V_Ga close to the interface of Al₂O₃ on the Ga-terminated (001) face of GaAs, 6.1 Å into the GaAs from interface 1, the upper cation-terminated (001) face of GaAs against Al2O3, at a site bonded to 4 As by HISS (remark: one site in one model; shallow levels aren't counted; the defect moves or rebonds away from this site) → stable charge with the Fermi level at the VBM of GaAs 1 e, stable charge with the Fermi level at the CBM of GaAs -3 e
As substituting for Ga near the interface of HfO₂ on GaAs(110), 4.9 Å into the GaAs from interface 2, the lower (110) face of GaAs against HfO2, at a site bonded to 4 As by HISS (remark: one site in one model; shallow levels aren't counted) → stable charge with the Fermi level at the VBM of GaAs 2 e, stable charge with the Fermi level at the CBM of GaAs -2 e